According to ωB97M(2)//PBE0-D3(BJ), the gas-phase reaction Hf(NiPr2)4 → Hf(NiPr2)3 + NiPr2 (remark: not checked against measurements; the functionals disagree widely) has a bond dissociation energy at 298 K (as an enthalpy) of 370.1 kJ mol⁻¹.

According to r2SCAN-D4//PBE0-D3(BJ), the gas-phase reaction Ir(EtCp)(chd) → Ir(EtCp) + chd (chd: 1,3-cyclohexadiene) (remark: not checked against measurements) has a bond dissociation energy at 298 K (as an enthalpy) of 450.4 kJ mol⁻¹.

According to CCSD(T)//PBE0-D3(BJ), the gas-phase reaction SiH3Br → SiH2Br + H has a bond dissociation energy at 298 K (as an enthalpy) of 381.3 kJ mol⁻¹.

According to CCSD(T)//PBE0-D3(BJ), the gas-phase reaction MnH(CO)5 → Mn(CO)5 + H (remark: not checked against measurements; a large T1 diagnostic) has a bond dissociation energy at 298 K (as an enthalpy) of 293.8 kJ mol⁻¹.

According to ωB97M-V//PBE0-D3(BJ), the gas-phase reaction AsMe2(NEtMe) → AsMe2 + NEtMe (remark: not checked against measurements) has a bond dissociation energy at 298 K (as an enthalpy) of 234.1 kJ mol⁻¹, a Gibbs free energy of reaction at 298 K and 1 bar of 176 kJ mol⁻¹, a Gibbs free energy of reaction at 500 K and 1 bar of 136 kJ mol⁻¹ and a Gibbs free energy of reaction at 700 K and 1 bar of 98 kJ mol⁻¹.

According to r2SCAN-D4//PBE0-D3(BJ), the gas-phase reaction BiMe2(SH) → BiMe2 + SH (remark: not checked against measurements) has a bond dissociation energy at 298 K (as an enthalpy) of 244.3 kJ mol⁻¹.

At the CCSD(T)//PBE0-D3(BJ) level, the gas-phase reaction SiF3(SH) → SiF3 + SH (remark: not checked against measurements) shows a bond dissociation energy at 298 K (as an enthalpy) of 402.3 kJ mol⁻¹.

At the r2SCAN-D4//PBE0-D3(BJ) level, the gas-phase reaction Ir(iPr-fmd)3 → Ir(iPr-fmd)2 + iPr-fmd (iPr-fmd: N,N'-diisopropylformamidinato) (remark: not checked against measurements) shows a bond dissociation energy at 298 K (as an enthalpy) of 263.7 kJ mol⁻¹.

According to CCSD(T)//PBE0-D3(BJ), the gas-phase reaction Si(NH2)(NMe2)3 → Si(NMe2)3 + NH2 (remark: not checked against measurements) has a bond dissociation energy at 298 K (as an enthalpy) of 462.6 kJ mol⁻¹.

At the r2SCAN-D4//PBE0-D3(BJ) level, the gas-phase reaction Zr(NMe2)(OMe)3 → Zr(OMe)3 + NMe2 (remark: not checked against measurements) shows a bond dissociation energy at 298 K (as an enthalpy) of 328.5 kJ mol⁻¹.

According to r2SCAN-D4//PBE0-D3(BJ), the gas-phase reaction Bi(OiPr)3 → Bi(OiPr)2 + OiPr (remark: not checked against measurements) has a bond dissociation energy at 298 K (as an enthalpy) of 264.2 kJ mol⁻¹.

At the PBE0-D3(BJ) level, the gas-phase reaction MoBr → Mo + Br shows a bond dissociation energy at 298 K (as an enthalpy) of 310.8 kJ mol⁻¹ and a reaction entropy change at 298 K, 1 bar of 87 J/(mol K).

At the r2SCAN-D4//PBE0-D3(BJ) level, the gas-phase reaction HfCl(OMe)3 → Hf(OMe)3 + Cl (remark: not checked against measurements) shows a bond dissociation energy at 298 K (as an enthalpy) of 516.1 kJ mol⁻¹.

According to CCSD(T)//PBE0-D3(BJ), the gas-phase reaction W(PF3)4 → W(PF3)3 + PF3 has a bond dissociation energy at 298 K (as an enthalpy) of 165.3 kJ mol⁻¹.

At the CCSD(T)//PBE0-D3(BJ) level, the gas-phase reaction AuMe3(PEt3) → AuMe3 + PEt3 shows a bond dissociation energy at 298 K (as an enthalpy) of 182.0 kJ mol⁻¹.

According to PBE0-D3(BJ), the gas-phase reaction Ti(SMe)4 → Ti(SMe)3 + SMe (remark: not checked against measurements) has a bond dissociation energy at 298 K (as an enthalpy) of 282.7 kJ mol⁻¹ and a reaction entropy change at 298 K, 1 bar of 160 J/(mol K).

At the ωB97M-V//PBE0-D3(BJ) level, the gas-phase reaction MoF5(OMe) → MoF5 + OMe (remark: not checked against measurements; unsure, as CCSD(T) disagrees) shows a bond dissociation energy at 298 K (as an enthalpy) of 240.5 kJ mol⁻¹, a Gibbs free energy of reaction at 298 K and 1 bar of 187 kJ mol⁻¹, a Gibbs free energy of reaction at 500 K and 1 bar of 149 kJ mol⁻¹ and a Gibbs free energy of reaction at 700 K and 1 bar of 113 kJ mol⁻¹.

At the ωB97M-V//PBE0-D3(BJ) level, the gas-phase reaction Pb(NEt2)4 → Pb(NEt2)3 + NEt2 (remark: not checked against measurements) shows a bond dissociation energy at 298 K (as an enthalpy) of 126.3 kJ mol⁻¹, a Gibbs free energy of reaction at 298 K and 1 bar of 61 kJ mol⁻¹, a Gibbs free energy of reaction at 500 K and 1 bar of 15 kJ mol⁻¹ and a Gibbs free energy of reaction at 700 K and 1 bar of -29 kJ mol⁻¹.

At the ωB97M-V//PBE0-D3(BJ) level, the gas-phase reaction NCl → N + Cl (remark: not checked against measurements; unsure, as CCSD(T) disagrees) shows a bond dissociation energy at 298 K (as an enthalpy) of 277.6 kJ mol⁻¹, a Gibbs free energy of reaction at 298 K and 1 bar of 249 kJ mol⁻¹, a Gibbs free energy of reaction at 500 K and 1 bar of 230 kJ mol⁻¹ and a Gibbs free energy of reaction at 700 K and 1 bar of 209 kJ mol⁻¹.

According to ωB97M(2)//PBE0-D3(BJ), the gas-phase reaction Ga(dmamp) → Ga + dmamp (dmamp: 1-dimethylamino-2-methyl-2-propoxo) (remark: not checked against measurements) has a bond dissociation energy at 298 K (as an enthalpy) of 437.9 kJ mol⁻¹.

According to ωB97M(2)//PBE0-D3(BJ), the gas-phase reaction AlH2(OtBu) → AlH(OtBu) + H (remark: not checked against measurements) has a bond dissociation energy at 298 K (as an enthalpy) of 354.8 kJ mol⁻¹.

According to r2SCAN-D4//PBE0-D3(BJ), the gas-phase reaction AlH3(thf) → AlH3 + THF (thf: tetrahydrofuran) (remark: this method missed its lab check) has a bond dissociation energy at 298 K (as an enthalpy) of 107.4 kJ mol⁻¹.

According to CCSD(T)//PBE0-D3(BJ), the gas-phase reaction Pb(OH) → Pb + OH (remark: not checked against measurements; spin-orbit coupling is treated only roughly) has a bond dissociation energy at 298 K (as an enthalpy) of 266.6 kJ mol⁻¹.

According to r2SCAN-D4//PBE0-D3(BJ), the gas-phase reaction P(NMe2)2 → P(NMe2) + NMe2 (remark: not checked against measurements) has a bond dissociation energy at 298 K (as an enthalpy) of 256.5 kJ mol⁻¹.